Simulation summary

compound; space group; theory; result
tetragonal Nb3 V1 W2; P4/mmm, tetragonal; r2SCAN; "ρ 11.71 g/cm3; average nearest-neighbor distance 2.771 Å; a-axis lattice constant 3.208 Å; cell length c 9.607 Å; mean radius of the first coordination shell around the niobium site 2.918 Å"
tetragonal Mo3 Ta2; I4/mmm, tetragonal; r2SCAN; "ρ 13.13 g/cm3; average nearest-neighbor distance 2.745 Å; a-axis lattice constant 3.197 Å; cell length c 16.08 Å; mean distance d_avg of the 8 nearest atoms from the Ta site 2.791 Å"